* ordered ScVSi$_{0.5}$Ge$_{0.5}$ (No. 107): GAM calculated band gap 0.00 eV
* TaHfTiSe$_6$ (No. 156): r²SCAN+rVV10 calculated band gap 0.00 eV
* SiH4 (C2/c), at 2 GPa: HSE06+D3(BJ) calculated band gap 6.28 eV
* RhNiCu3Al5 (P4mm), -1% biaxial strain in the (100) plane: HSE calculated band gap 0.00 eV
* Pd$_2$Ge (No. 129), biaxial ε$_∥$ = -2.4%, (001) plane: SG4 calculated band gap 0.00 eV
* C$_{12}$H$_4$F$_4$Cl$_2$O$_2$ (No. 2), under 4 GPa: SOGGA calculated band gap 0.68 eV
* BiZrTi (No. 129): vdW-DF3-opt2 calculated band gap 0.00 eV
* CSe2 (Pnma): GW (G₀W₀@HSE06) calculated band gap 4.10 eV
* Mo$_2$NbS$_3$Se$_3$ (No. 156), -0.5% strain applied along the [1$\bar{1}$00] axis: r²SCAN-L calculated band gap 0.00 eV
* TlRb$_2$Cl$_5$ (No. 107): B3PW91 calculated band gap 3.77 eV
* Al$_5$IrTa$_2$ (No. 12), +3.6% strain along the [010] axis, no transverse cell relaxation: r²SCAN+SOC calculated band gap 0.00 eV
* Tl$_3$Cs$_2$I$_2$Br$_3$ (No. 12): HSE calculated band gap 3.54 eV
* PrSCl (No. 129): TASK calculated band gap 0.60 eV
* Ag2GeSSe2 (Cmc21), -1.2% biaxial strain in the (001) plane: DFT-LDA (remark: doubtful: the gap is so narrow that the bands may be crossed or inverted) calculated band gap 0.06 eV
* PtCo$_2$ (No. 164), biaxial ε$_∥$ = -1%, (0001) plane: GGA-PBEsol calculated band gap 0.00 eV
* Ba2Sr4TiO8 (I4/mmm): r²SCAN calculated band gap 2.98 eV
* cupric molybdate (No. 63), +1.6% strain applied along the [100] axis: HSE03 calculated band gap 3.16 eV
* TiSn2O6 (P-31m), P-31m order with 67% unlike pairs: MN15 calculated band gap 5.88 eV
* ordered MgZr$_{0.5}$Ti$_{0.5}$O$_3$ (No. 123): HSE calculated band gap 1.86 eV
* Zn$_2$HgTe$_3$ (No. 9): mTASK calculated band gap 1.46 eV
* SnCaCl$_4$ (No. 12), biaxial ε$_∥$ = +1.2%, (100) plane: HSE calculated band gap 3.81 eV
* CrZrAs (No. 62): HISS calculated band gap 0.00 eV
* ordered K$_{0.5}$Rb$_{0.5}$UO$_3$ (No. 225), +3% strain applied along the [111] axis: sX-LDA calculated band gap 3.39 eV
* In$_5$Cu$_2$Ag (No. 8), biaxial ε$_∥$ = -2.4%, (001) plane: HSE12 calculated band gap 0.00 eV